| Crystal | Case | Method | ⟨d(C–Ga)⟩ (defect C, 4 neighbors, 64-site cell, 1 k-point) [Å] |
|---|---|---|---|
| ZB GaAs | Se-C pair (SeAs–CAs), defect charge 0, Cs point symmetry | PBEsol at r2SCAN's lattice | 2.043 |